isolated neutral S–Ag diatomic system, lowest electronic state found, classical scattering, repulsive part of the potential, S projectile on a stationary Ag target, lab-frame energy by scalar-relativistic r2SCAN (remark: not checked against measurements) → nuclear stopping cross section (at 130 eV) 171 eV Å², nuclear stopping cross section (at 389 eV) 323 eV Å², nuclear stopping cross section (at 1297 eV) 573 eV Å², nuclear stopping cross section (at 3892 eV) 832 eV Å²